First-principles data

Calculations on the homogeneous gas-phase protolytic reaction between BBr2I and HI producing BBrI2 and HBr with ωB97X-D3(BJ) yield a B-I distance (new bond in the first product) of 2.10 Å, a B-I Mayer bond order (new bond in the first product) of 1.35, a Hirshfeld charge on the B in the first product of 0.04 e, a H-Br distance (new bond in the second product) of 1.42 Å and a H-Br Mayer bond order (new bond in the second product) of 0.99.